[PET-OMAD-S (machine-learned potential)] gallium tin telluride (GaSnTe2) (space group P4/mmm, no. 123), neutral Ga vacancy defect, 32-atom cell, from the pure elements: energy of formation = 0.6 eV
[r2SCAN] copper aluminum gallium sulfide (Cu2AlGaS4) (space group I-4, no. 82), neutral Cu vacancy defect (site 2 of 2), 32-atom cell, from the pure elements: energy of formation = 0.9 eV
[PBEsol] cesium palladium chloride (Cs2PdCl4) (space group P4/mmm, no. 123), neutral Cs vacancy defect, 28-atom cell, from the pure elements: energy of formation = 4.7 eV
[r2SCAN] CsMnI3 (space group P63/mmc), neutral I vacancy, 30-atom cell, from the pure elements (remark: doubtful: it includes the strain energy of another functional's geometry): energy of formation = 3.3 eV
[PBEsol] LaB4C2 (space group P4/mmm, no. 123), neutral La vacancy defect, 28-atom cell, from the pure elements (remark: doubtful: it includes the strain energy of another functional's geometry): energy of formation = 1.8 eV
[PBEsol] indium aluminum nitride (InAlN2) (space group I-42d, no. 122), neutral In vacancy defect, 32-atom cell, from the pure elements: energy of formation = 5.7 eV
[PBE] sodium gold fluoride (NaAuF4) (space group I4/mcm, no. 140), neutral Au vacancy defect, 24-atom cell, from the pure elements: energy of formation = 5.0 eV
[PET-OMat-S (machine-learned potential)] rock-salt LaSb (space group Fm-3m), neutral Sb vacancy, 32-atom cell, La-rich: energy of formation = 0.1 eV
[SevenNet-0 (machine-learned potential)] InLiO (space group Cmmm), neutral In vacancy, under -0.8% of biaxial strain in the (110) plane (on the ordered crystal's own axes), 24-atom cell, from the pure elements: energy of formation = 0.2 eV
[r2SCAN] SnSi5C4Ge2 (space group P3m1), neutral Si-on-Ge antisite (3-fold site), 48-atom cell, from the pure elements: energy of formation = -0.3 eV
[PBE] Hf2Mn intermetallic (space group Fd-3m, no. 227), neutral Hf vacancy defect (6-fold site), 24-atom cell, Hf-rich (remark: doubtful: it includes the strain energy of another functional's geometry): energy of formation = 2.4 eV
[MACE-MPA-0 (machine-learned potential)] titanium vanadium carbide (TiVC2) (space group P4/mmm, no. 123), neutral C vacancy defect (next to 4 Ti and 2 V), 32-atom cell, from the pure elements: energy of formation = 0.3 eV
[MACE-MPA-0 (machine-learned potential)] Ag4In2SnSb (space group Pmm2), neutral Ag-on-Sn antisite, 32-atom cell, from the pure elements: energy of formation = 0.0 eV
[SevenNet-0 (machine-learned potential)] In4AlAs2Sb3 (space group Cm, no. 8), neutral In vacancy defect (site 3 of 4), 30-atom cell, from the pure elements: energy of formation = 1.1 eV
[PBE] HfSnSi2O8 (space group I-4m2), neutral Si vacancy (site 2 of 2), 36-atom cell, from the pure elements: energy of formation = 13.9 eV
[r2SCAN] Mo2GaC MAX phase (space group P63/mmc, no. 194), neutral Mo-on-Ga antisite, 32-atom cell, from the pure elements: energy of formation = 1.7 eV
[LDA] tungsten molybdenum sulfide (WMo3S8) (space group P-6m2, no. 187), neutral Mo vacancy defect (site 1 of 2), 48-atom cell, from the pure elements (remark: doubtful: it includes the strain energy of another functional's geometry): energy of formation = 7.1 eV
[PBEsol] titanium niobium aluminum carbide (TiNbAlC) (space group P-3m1, no. 164), neutral native C interstitial, 32-atom cell, from the pure elements (remark: doubtful: it includes the strain energy of another functional's geometry): energy of formation = 1.3 eV
[PET-OMAD-S (machine-learned potential)] beta-WB (space group Cmcm, no. 63), neutral B vacancy defect, 28-atom cell, W-rich: energy of formation = -0.2 eV
[PBEsol] ruthenium nickel germanide (RuNiGe4) (space group R-3m, no. 166), neutral Ge-on-Ni antisite, 24-atom cell, from the pure elements: energy of formation = 1.5 eV
[r2SCAN] nickel molybdenum phosphide (NiMoP2) (space group P63/mmc, no. 194), neutral P vacancy defect, 32-atom cell, from the pure elements: energy of formation = 2.3 eV
[PBE] Zn2SSe (space group R3m, no. 160), neutral Se vacancy defect, 28-atom cell, from the pure elements (remark: doubtful: it includes the strain energy of another functional's geometry): energy of formation = 2.8 eV
[PBE] SnGe3SSe3 (space group R3m, no. 160), neutral Ge vacancy defect (next to 3 S and 3 Se), 32-atom cell, from the pure elements: energy of formation = 0.5 eV
[SevenNet-0 (machine-learned potential)] lanthanum aluminum oxide (LaAlO3) (space group I4/mcm, no. 140), neutral La-on-Al antisite, 40-atom cell, from the pure elements: energy of formation = 4.6 eV